Simulation summary

DFT (r2SCAN) predicts that Al4 Cu1 Ga2 La1 [P4/mmm, #123] has an E_f of -0.45 eV per atom. r²SCAN+rVV10 shifted to the HSE06 gap gives Cs2 H1 Li1 Se1 [Amm2, #38] a direct absorption onset at α = 1 μm⁻¹ of 3.77 eV, a calculated onset energy in excess of the band gap Eg of 0.58 eV, a direct absorption onset at α = 10 μm⁻¹ of 4.05 eV, a direct absorption coefficient at 589 nm of 0.00 per μm and an ideal solar cell efficiency η (thickness L = 0.5 μm, direct absorption) of 1.0 %. r²SCAN+rVV10 predicts that Cl6 Cs2 H1 Tl1 [I4mm, #107] has a Cs 5p orbital occupancy per atom of 6.0, a DOS-weighted average of E − E_VBM over occupied Cs 5p states of -5.94 eV, a Tl 6s orbital occupancy per atom of 1.0, a DOS-weighted average of E − E_VBM over occupied Tl 6s states of -5.72 eV, a Tl 6p orbital occupancy per atom of 1.4 and a H 1s orbital occupancy per atom of 0.4. DFT (r2SCAN) gives Al3 La2 Pt4 [Cmce, #64] a La 5d PDOS at EF (states/eV/La atom) of 0.61, a La 4f PDOS at EF (states/eV/La atom) of 0.073, a Pt 5d PDOS at EF (states/eV/Pt atom) of 0.25 and an Al 3p PDOS at EF (states/eV/Al atom) of 0.41. DFT (r2SCAN) predicts that Ba3CdTc2O9 [P-3m1] has an EFG tensor eigenvalue Vzz for Cd of -1.96 ×10²¹ V/m², an EFG asymmetry (Cd) of 0.72, an EFG tensor eigenvalue Vzz for Tc of 4.29 ×10²¹ V/m², an EFG asymmetry (Tc) of 0.11, a magnitude of CQ(Tc) of 13.4 MHz and a highest-frequency Tc NQR line of 2.23 MHz. DFT (r2SCAN) predicts that Ir3 Ru5 [Cmmm, #65] has a L* of 89, an a* value of 0.00, a b* (CIELAB color) of 0.00 and a metric chroma C*ab of 0.00. r²SCAN+rVV10 gives Ge3 Te4 [C2/m, #12] a stiffness coefficient c46 of 1.0 GPa. DFT (r2SCAN) predicts that Nb1 Ta2 [P-3m1, #164] has an E_f of -0.01 eV per atom. hybrid DFT (HSE06) predicts that Ca2 Cu1 O6 Te1 [P21/c, #14] has a calculated minimum vertical gap between the valence and conduction bands of 3.15 eV and a calculated band gap including spin-orbit coupling of 3.14 eV. DFT (r2SCAN) predicts that Pt4 Rh3 Zn2 [C2/m, #12] has a bulk modulus of 230 GPa. DFT (r2SCAN) predicts that SrZnIn [C2/m] has a mean atoms-in-molecules (AIM) charge on Sr of 1.33 e, a mean atoms-in-molecules (AIM) charge on Zn of -0.59 e and a mean atoms-in-molecules (AIM) charge on In of -0.74 e. r²SCAN+rVV10 predicts that As1 Ba4 O1 Sb1 [Cmcm, #63] has a magnitude of CQ(As) of 37.4 MHz, a highest-frequency As NQR line of 20.2 MHz, an EFG tensor eigenvalue Vzz for O of 4.45 ×10²¹ V/m², an EFG asymmetry (O) of 0.01, a magnitude of CQ(O) of 2.75 MHz and a highest-frequency O NQR line of 0.826 MHz.